{"formula": "H/Si(001)-(2×1)", "case": "band of the wag of GeH2 bonded to two Si (mixed with the twist of GeH2 bonded to two Si; one mode per cell) at the reacting site before the step H* + H* → H2(g) (with both atoms from the first of two neighbouring top atoms that aren't dimerised (SiH-H and GeH-H); each site atom also has an outer H), 2.4 nm² cell", "xc": "r2SCAN+rVV10", "harmonic vibrational wavenumber ν̃ [1/cm]": 588, "harmonic frequency with H replaced by D [1/cm]": 422}
{"formula": "monoclinic HfO₂", "case": "complex formed by an interstitial fluorine atom and an interstitial hydrogen atom (Fᵢ–Hᵢ), charge +1, C1 symmetry, local vibrational mode: the highest of 3, mainly a stretch of O-H", "xc": "RPBE at r2SCAN's lattice", "ω_harm [1/cm]": 3488}
{"formula": "low-cristobalite SiO₂(101) (single-silanol coverage: 4.9 nm⁻²)", "case": "band of the skeletal bend at C bonded to Mo and O (mixed with the skeletal bend at Mo bonded to five C and O; the 3rd highest in wavenumber of 4 such; one mode per cell) at the reacting site after the step Mo(CO)6 → Mo(CO)5* + CO, 1.6 nm² cell", "xc": "PBEsol", "remark": "such values missed their lab check in r2SCAN+rVV10; the product may have lower forms", "harmonic vibrational wavenumber ν̃ [1/cm]": 465}
{"formula": "β-Si3N4(0001) with 6.0 NH2 and 6.0 NH per nm²", "case": "band of the antisymmetric N-H stretch of hydrogen-bonded NH2 bonded to Si (one mode per cell) at the reacting site after the step N-H* + HfCp(NMe2)3 → N-Hf(C5H5)(NMe2)2* + HNMe2, 1.5 nm² cell", "xc": "r2SCAN+rVV10", "remark": "such values missed their lab check in r2SCAN+rVV10; the product may have lower forms", "harmonic vibrational wavenumber ν̃ [1/cm]": 3560, "harmonic frequency with H replaced by D [1/cm]": 2620}
{"formula": "monoclinic Ga₂O₃", "case": "complex formed by nitrogen incorporated on the oxygen sublattice and an interstitial hydrogen atom (N_{O}–Hᵢ), charge 0, at a 3-fold site of O, Cs symmetry, local vibrational mode: the 3rd highest of 3, a bend or wag of H across its bond to N", "xc": "r2SCAN", "ω_harm [1/cm]": 1194, "harmonic LVM frequency ω after D-for-H substitution at the defect [1/cm]": 891, "harmonic vibrational frequency with the defect's ¹⁴N replaced by ¹⁵N [1/cm]": 1192}
{"formula": "α-Al₂O₃(0001) (hydroxylated, bridging OH: 15.3 nm⁻²)", "case": "band of the bend of OH bonded to two Al (the highest in wavenumber of 3 such; one mode per cell) at the reacting site after the step O-H* + SiMe3(NMe2) → O-SiMe3* + HNMe2, 1.4 nm² cell", "xc": "r2SCAN+rVV10", "remark": "such values missed their lab check in r2SCAN+rVV10; the product may have lower forms", "harmonic vibrational wavenumber ν̃ [1/cm]": 1071, "harmonic frequency with H replaced by D [1/cm]": 788}
{"formula": "otherwise hydrogen-covered germanium (110) face", "case": "band of the rock of AsH2 bonded to Ge (mixed with the wag of AsH2 bonded to Ge; one mode per cell) at the reacting site after the step AsH3(g) → AsH2* + H* (at two bonded surface atoms (bare Ge and bare Ge)), 1.4 nm² cell", "xc": "PBEsol", "remark": "the product may have lower forms", "harmonic vibrational wavenumber ν̃ [1/cm]": 581}
{"formula": "wurtzite GaN", "case": "complex formed by germanium incorporated on the gallium sublattice and a native nitrogen interstitial (Ge_{Ga}–Nᵢ), charge 0, Cs symmetry, local vibrational mode: the 3rd highest of 5", "xc": "PBEsol at r2SCAN's lattice", "ω_harm [1/cm]": 831}
{"formula": "gaseous TiCl3⁻", "case": "triplet, anion of: titanium trichloride", "xc": "ωB97X-D3(BJ)", "mode 1 harmonic frequency (6 modes sorted low to high) [1/cm]": 79, "mode 2 harmonic frequency (6 modes sorted low to high) [1/cm]": 88, "mode 3 harmonic frequency (6 modes sorted low to high) [1/cm]": 99, "mode 4 harmonic frequency (6 modes sorted low to high) [1/cm]": 280, "mode 5 harmonic frequency (6 modes sorted low to high) [1/cm]": 352, "mode 6 harmonic frequency (6 modes sorted low to high) [1/cm]": 400}
{"formula": "bixbyite In₂O₃", "case": "complex formed by carbon incorporated on the oxygen sublattice and tungsten incorporated on the indium sublattice (CO–WIn), charge +3, C1 symmetry, local vibrational mode: the 2nd highest of 2 found about its light atoms", "xc": "RPBE at r2SCAN's lattice", "remark": "its lab check passed, but had no case like this", "ω_harm [1/cm]": 724}
{"formula": "otherwise H-covered 3C-SiC(001)-2×1", "case": "band of the bend of SiH bonded to two C and Si (the lower in wavenumber of 2 such; one mode per cell) at the reacting site after the step C2H2(g) → C2H2* (at the two atoms of one dimer (bare Si and bare Si)), 1.5 nm² cell", "xc": "rev-vdW-DF2", "remark": "the product may have lower forms; less sure, as it couples to atoms that were held", "harmonic vibrational wavenumber ν̃ [1/cm]": 636}
{"formula": "2H-WS₂", "case": "interstitial hydrogen atom (Hᵢ), 2H polytype, at the measured lattice, charge +1, D3h symmetry, local vibrational mode: the 3rd highest of 3, mostly of atoms other than the defect's H, in a phonon gap", "xc": "r2SCAN", "remark": "its lab check passed, but had no case like this", "ω_harm [1/cm]": 204}
{"formula": "monoclinic Ga1 In1 O4 Zn1", "sg": "P2/m", "case": "complex formed by lithium incorporated on the zinc sublattice and an interstitial hydrogen atom (Li_{Zn}–Hᵢ), Ga and Zn ordered in rows, charge 0, C1 symmetry, local vibrational mode: the 2nd highest of 3, a bend or wag of H across its bond to O", "xc": "HSE06 at r2SCAN's lattice", "ω_harm [1/cm]": 1242}
{"formula": "(2×1)-reconstructed Si₀.₅Ge₀.₅(100) surface with each dimer atom capped by a single H", "case": "band of the rock of CH3 bonded to N (mixed with the antisymmetric deformation of CH3 bonded to N; the highest in wavenumber of 3 such; 3 modes per cell) at the reacting site after the step Si-H* + Hf(NMe2)4 → Si-Hf(NMe2)3* + HNMe2, 1.2 nm² cell", "xc": "r2SCAN+rVV10", "remark": "one random arrangement of the alloy; the product may have lower forms", "intensity-weighted mean harmonic frequency [1/cm]": 1283}
{"formula": "wurtzite AlN", "sg": "P6₃mc", "case": "complex formed by an interstitial hydrogen atom and an interstitial hydrogen atom (Hᵢ–Hᵢ), charge 0, C3v symmetry, local vibrational mode: the highest of 3, mainly a stretch of H-H", "xc": "r2SCAN", "ω_harm [1/cm]": 4287, "harmonic LVM frequency ω after D substitution of both H atoms in the defect [1/cm]": 3033}
{"formula": "zinc-blende InP", "sg": "F-43m", "case": "complex formed by beryllium incorporated on the indium sublattice and an interstitial hydrogen atom (Be_{In}–Hᵢ), charge 0, C3v symmetry, local vibrational mode: the 2nd highest of 7 found about its light atoms, 2-fold degenerate", "xc": "RPBE at r2SCAN's lattice", "remark": "further local modes may be missing", "harmonic wavenumber for a supercell of 64 lattice sites with single-k-point sampling [1/cm]": 582}